Task: estimate the r²SCAN+rVV10 result for Br4Cs2H2Si (space group I4/mmm) (gap: G0W0, wavelength: 589, thickness: 500).
Answer: calculated E_P at the smallest direct gap 0.00 eV

Q: What does r²SCAN give for EuF6Si (space group R-3m) (gap: HSE06, wavelength: 589, thickness: 500)?
A: The calculated E_P at the smallest direct gap is 0.00 eV.

Task: estimate the GGA-PBEsol result for F6HgPb2 (space group P31c) (gap: HSE06, wavelength: 589, thickness: 500).
Answer: calculated E_P at the smallest direct gap 0.00 eV

Q: What does r²SCAN give for NaO2Rh (space group Fd-3m) (gap: G0W0, wavelength: 589, thickness: 500)?
A: The calculated E_P at the smallest direct gap is 0.00 eV.

Q: What does r²SCAN give for Cs2TlScF6 (space group I4/m) (gap: HSE06, wavelength: 589, thickness: 500)?
A: The calculated E_P at the smallest direct gap is 1.44 eV.

Task: estimate the r²SCAN result for LiAlSeBr2 (space group C2221) (gap: HSE06, wavelength: 589, thickness: 500).
Answer: calculated E_P at the smallest direct gap 2.54 eV

Q: What does r²SCAN+U give for nickel orthotellurate (space group R-3) (gap: HSE06, wavelength: 589, thickness: 500)?
A: The calculated E_P at the smallest direct gap is 0.10 eV.

Q: What does r²SCAN+U give for CoKO2 (space group I-42d) (gap: HSE06, wavelength: 589, thickness: 500)?
A: The calculated E_P at the smallest direct gap is 0.20 eV.

Q: What does r²SCAN give for CsCuSe (space group P6_3/mmc) (gap: HSE06, wavelength: 589, thickness: 500)?
A: The calculated E_P at the smallest direct gap is 3.50 eV.

Q: What does r²SCAN+U give for Li6Mn3O16Sn5 (space group Pc) (gap: HSE06, wavelength: 589, thickness: 500)?
A: The calculated E_P at the smallest direct gap is 0.00 eV.

Q: What does r²SCAN give for sodium antimony disulfide (space group Pc) (gap: HSE06, wavelength: 589, thickness: 500)?
A: The calculated E_P at the smallest direct gap is 0.06 eV.

Task: estimate the r²SCAN+rVV10 result for AlLuSe3 (space group Pnma) (gap: HSE06, wavelength: 589, thickness: 500).
Answer: calculated E_P at the smallest direct gap 0.00 eV

Task: estimate the r²SCAN+rVV10 result for niobium oxide dichloride (space group P2_1/c) (gap: HSE06, wavelength: 589, thickness: 500).
Answer: calculated E_P at the smallest direct gap 0.00 eV

Q: What does r²SCAN give for CuHfKS3 (space group Cmcm) (gap: HSE06, wavelength: 589, thickness: 500)?
A: The calculated E_P at the smallest direct gap is 0.13 eV.

Q: What does r²SCAN give for CsH4K3Pd2 (space group P4/mmm) (gap: HSE06, wavelength: 589, thickness: 500)?
A: The calculated E_P at the smallest direct gap is 0.00 eV.

Task: estimate the r²SCAN result for FORh (space group P4_2/m) (gap: HSE06, wavelength: 589, thickness: 500).
Answer: calculated E_P at the smallest direct gap 0.00 eV